Calculated properties

ReCrB2 (Amm2, No. 38) by PBEsol → compression modulus 351 GPa
TaW2Si6 (C222) by PBEsol → compression modulus 221 GPa
cubic antiperovskite Li3OI by PBEsol → compression modulus 48 GPa
HfPdSi (P-6m2) by PET-OMAD-S (machine-learned potential) → compression modulus 159 GPa
MgZnCdSe3 (P1, No. 1) by PBEsol → compression modulus 54 GPa
HfZn3Ga3 (R-3m, No. 166) by PBEsol → compression modulus 89 GPa
Cd4Se3O (P-43m) by PET-OMat-S (machine-learned potential) → compression modulus 52 GPa
Y2SnSe (R-3m, No. 166) by r²SCAN → compression modulus 61 GPa
Nb4InB2P (P-6m2, No. 187) by PBEsol → compression modulus 179 GPa
Na8SeO3 (Pm-3m, No. 221) by PBEsol → compression modulus 38 GPa
CsTl2I3 (P-3m1) by LDA → compression modulus 23 GPa
ordered Sn0.5Ge1.5O3 (R3, No. 146) by rVV10 → compression modulus 46 GPa
Zn2SiO4 (I-42m) by rigid-ion Morse (force field) → compression modulus 112 GPa
K5AuBi2 (R-3m) by PBEsol → compression modulus 16 GPa
TiPtCoAl (F-43m) by PET-OMat-S (machine-learned potential) (remark: not the ground state) → compression modulus 172 GPa
YCo2SiAs (I4mm, No. 107) by SevenNet-l3i5 (machine-learned potential) → compression modulus 134 GPa
Ba2CaH6 (Fm-3m) by HSE06 → compression modulus 26 GPa
MgBeZn2S4 (P3m1, No. 156) by PBEsol → compression modulus 75 GPa
K2CaZrS4 (P2/m, No. 10) by LDA → compression modulus 51 GPa
WAu2Ag (P4/mmm) by PET-MAD-S 1.6 (machine-learned potential) → compression modulus 142 GPa
Ba2Cu3S5 (Cmmm, No. 65) by r²SCAN → compression modulus 48 GPa
MgZnGa (P6_3/mmc, No. 194) by PBEsol → compression modulus 59 GPa
SrMg5 (F-43m, No. 216) by PBEsol → compression modulus 30 GPa
SnCdSeTe (Pmn2_1, No. 31) by rVV10 → compression modulus 42 GPa